Computed values

When the product complex of the gas-phase silylation Cu(P(CH3)3)(acac) + SiH4 → Cu(P(CH3)3)(SiH3) + Hacac (singlet; Hacac: acetylacetone (enol), acac: acetylacetonate) is calculated with r²SCAN-D4//ωB97X-D3(BJ) (remark: not checked against measurements), the enthalpy at 298 K relative to the separated reactants is 53.0 kJ/mol.
When the entrance-channel complex of the gas-phase MoOCl₄ + c-(OSiH₂OSiH₂OSiH₂) → MoO(OSiH₂OSiH₂OSiH₂Cl)Cl₃ reaction (singlet; second reactant: a molecular model of a siloxane ring of three Si; surface modeled: silica) is calculated with PW6B95-D3(BJ)//ωB97X-D3(BJ) (remark: not checked against measurements), the enthalpy at 298 K relative to the separated reactants is -44.1 kJ/mol.
We ran ωB97M-V//ωB97X-D3(BJ) on the reactant complex of the gas-phase oxidative addition Rh(C2H4)(acac) + Si2H6 → Rh(C2H4)(SiH3)2(acac) (singlet; acac: acetylacetonate) (remark: not checked against measurements) and found that its enthalpy at 298 K relative to the separated reactants is -160.2 kJ/mol.
When the reactant complex of the gas-phase ligand exchange Rh(acac)3 + BH3 → RhH(acac)2 + BH2OC(CH3)(CHC(CH3)(O)) (singlet; acac: acetylacetonate) is calculated with ωB97M-V//ωB97X-D3(BJ) (remark: not checked against measurements), the enthalpy at 298 K relative to the separated reactants is -66.2 kJ/mol.
When an intermediate of the gas-phase abstraction MoO2I2 + SiCl3 → MoO2I + SiCl3I (doublet, with both the old and the new bonds) is calculated with ωB97M-V//ωB97X-D3(BJ) (remark: not checked against measurements), the enthalpy at 298 K relative to the separated reactants is -99.2 kJ/mol.
We ran PBE0-D3(BJ)//ωB97X-D3(BJ) on the reactant complex of the gas-phase reaction HfI4 + C6H5OH → Hf(OC6H5)I3 + HI (singlet; second reactant: a molecular model of a phenolic hydroxyl; surface modeled: an oxidised carbon mask, or a resist) (remark: not checked against measurements) and found that its enthalpy at 298 K relative to the separated reactants is -50.1 kJ/mol.
We ran PBE0-D3(BJ)//ωB97X-D3(BJ) on the post-reaction complex in the gas-phase reaction of MoCl₅ with SiH(OSiH₃)₃ to give MoHCl₄ and SiCl(OSiH₃)₃ (doublet; second reactant: a molecular model of a hydride; surface modeled: silica) (remark: not checked against measurements) and found that its enthalpy at 298 K relative to the separated reactants is -77.1 kJ/mol.
We ran PBE0-D3(BJ)//ωB97X-D3(BJ) on the reactant complex for gas-phase oxidative addition of CH₄ to PtCl₂(CO) to give PtH(CH₃)Cl₂(CO) (singlet) (remark: not checked against measurements) and found that its enthalpy at 298 K relative to the separated reactants is -50.1 kJ/mol.
We ran r²SCAN-D4//ωB97X-D3(BJ) on the product complex of the gas-phase ligand exchange Ti(N(CH3)2)4 + Si2H6 → TiH(N(CH3)2)3 + CH3N(CH3)SiH2SiH3 (singlet) (remark: not checked against measurements) and found that its enthalpy at 298 K relative to the separated reactants is 28.1 kJ/mol.
We ran PBE0-D3(BJ)//ωB97X-D3(BJ) on the reactant complex of the gas-phase reaction Si(CH3)2(N(CH3)2)2 + SiH3NHSiH3 → Si(CH3)2(N(CH3)2)(N(SiH3)2) + HN(CH3)2 (singlet; second reactant: a molecular model of an imide bridge; surface modeled: silicon nitride) (remark: not checked against measurements) and found that its enthalpy at 298 K relative to the separated reactants is -31.9 kJ/mol.
When the reactant complex of the gas-phase oxidative addition Ir(acac)(CO) + SiH2Cl2 → IrH(SiHCl2)(acac)(CO) (singlet; acac: acetylacetonate) is calculated with ωB97M-V//ωB97X-D3(BJ) (remark: not checked against measurements), the enthalpy at 298 K relative to the separated reactants is -99.8 kJ/mol.
When the reactant complex of the gas-phase reaction Si(CH3)2(N(CH3)2)2 + Si(OH)(NH2)3 → Si(CH3)2(N(CH3)2)(OSi(NH2)3) + HN(CH3)2 (singlet; second reactant: a molecular model of a silanol on nitride; surface modeled: silicon nitride) is calculated with r²SCAN-D4//ωB97X-D3(BJ) (remark: not checked against measurements), the enthalpy at 298 K relative to the separated reactants is -37.2 kJ/mol.
We ran r²SCAN-D4//ωB97X-D3(BJ) on the product complex for the gas-phase ligand-exchange reaction Ga(C₂H₅)₃ + Al(CH₃)₃ → Ga(C₂H₅)₂(CH₃) + Al(C₂H₅)(CH₃)₂ (singlet) (remark: not checked against measurements) and found that its enthalpy at 298 K relative to the separated reactants is -69.0 kJ/mol.
We ran PW6B95-D3(BJ)//ωB97X-D3(BJ) on the reactant complex of the gas-phase reaction Al(CH3CH(CH3)O)(CH3)2 + SiH3OH → Al(OSiH3)(CH3)2 + CH3CH(CH3)OH (singlet; second reactant: a molecular model of a lone silanol, in its smallest model; surface modeled: silica) (remark: not checked against measurements) and found that its enthalpy at 298 K relative to the separated reactants is -71.5 kJ/mol.
We ran PBE0-D3(BJ)//ωB97X-D3(BJ) on the reactant complex (RC) for the ligand-exchange reaction Al(CH₃)₂Cl + AlH₃ → AlH(CH₃)Cl + AlH₂(CH₃) in the gas phase (singlet) (remark: not checked against measurements) and found that its enthalpy at 298 K relative to the separated reactants is -139.0 kJ/mol.
We ran r²SCAN-D4//ωB97X-D3(BJ) on the entrance-channel complex of the gas-phase Si(OCH₃)₃(CH₂CH₂CH₃) + c-(OSiH₂OSiH₂OSiH₂OSiH₂) → Si(OCH₃)₂(CH₂CH₂CH₃)(OSiH₂OSiH₂OSiH₂OSiH₂OCH₃) reaction (singlet; second reactant: a molecular model of a siloxane ring of four Si; surface modeled: silica) (remark: not checked against measurements) and found that its enthalpy at 298 K relative to the separated reactants is -41.6 kJ/mol.